DFT results

gaseous LaBr3⁻, doublet, anion of: lanthanum tribromide by ωB97X-D3(BJ) => distance from central La to ligand Br 2.817 Å, minimum Br-La-Br angle 119 °, largest Br–La–Br bond angle 120 °
gaseous LaBr2⁻, singlet, anion of: lanthanum dibromide by ωB97X-D3(BJ) => distance from central La to ligand Br 2.777 Å, angle Br-La-Br 135 °